Simulation summary

Na<sub>2</sub>KSbBr<sub>6</sub> (R3)
functional: r²SCAN+rVV10 shifted to the HSE06 gap
refractive index at 589 nm (E ⊥ c): 2.05
RI at 589 nm (along c): 2.04

LiCd2CrF8 (Cmmm)
functional: r²SCAN+U shifted to the HSE06 gap
refractive index at 589 nm for light polarized along a: 1.51
refractive index along the b axis at 589 nm: 1.52
RI at 589 nm (along c): 1.54

Rh<sub>2</sub>TaLaSb<sub>2</sub> (Pmn2<sub>1</sub>)
functional: r²SCAN shifted to the HSE06 gap
refractive index at 589 nm for light polarized along a: 4.61
refractive index along the b axis at 589 nm: 5.00
RI at 589 nm (along c): 4.89

AgC3O2N4H3 (P-1)
functional: r²SCAN+rVV10 shifted to the HSE06 gap
index of refraction at 45° to the a-axis for a wavelength of 589 nm: 1.67
n (λ = 589 nm, E at 35° to b): 1.79
refractive index n for 589 nm light polarised in a different direction, also at 45° to [100]: 1.93

YCsSiS<sub>4</sub> (P2<sub>1</sub>)
functional: r²SCAN+rVV10 shifted to the HSE06 gap
principal refractive index at 589 nm (axis nearly normal to the ab plane): 2.17
refractive index along the b axis at 589 nm: 2.20
index of refraction at 8° to the a-axis for a wavelength of 589 nm: 2.24

orthoferrite YbFeO3 (Pnma)
functional: r²SCAN+U shifted to the HSE06 gap
refractive index at 589 nm for light polarized along a: 2.19
refractive index along the b axis at 589 nm: 2.16
RI at 589 nm (along c): 2.13

WRbOBr<sub>4</sub> (C2/m)
functional: r²SCAN+U+rVV10 shifted to the HSE06 gap
n (λ = 589 nm, E at 29° to c): 2.17
index of refraction at 10° to the a-axis for a wavelength of 589 nm: 2.34
refractive index along the b axis at 589 nm: 3.20

NpCs<sub>2</sub>I<sub>5</sub>Br (I4mm)
functional: r²SCAN+rVV10 shifted to the HSE06 gap
refractive index at 589 nm (E ⊥ c): 2.18
RI at 589 nm (along c): 2.16

C<sub>14</sub>H<sub>12</sub>ClNO<sub>2</sub> (P-1)
functional: r²SCAN+rVV10 shifted to the HSE06 gap
n (λ = 589 nm, E at 17° to b): 1.61
refractive index at 589 nm for light polarized along a: 1.89
n (λ = 589 nm, E at 27° to c): 2.19

RbPuGeS3 (P21/m)
functional: r²SCAN+rVV10 shifted to the HSE06 gap
n (λ = 589 nm, E at 26° to c): 2.30
index of refraction at 43° to the a-axis for a wavelength of 589 nm: 2.58
refractive index along the b axis at 589 nm: 3.13

SnCa<sub>5</sub>Br<sub>12</sub> (C2/m)
functional: r²SCAN+rVV10 shifted to the HSE06 gap
index of refraction at 589 nm for light polarized perpendicular to the ab-plane: 1.89
refractive index at 589 nm for light polarized along a: 1.95
refractive index along the b axis at 589 nm: 1.95

Rh<sub>2</sub>Sr<sub>3</sub>O<sub>9</sub> (R-3c)
functional: r²SCAN shifted to the HSE06 gap
refractive index at 589 nm (E ⊥ c): 3.85
RI at 589 nm (along c): 4.08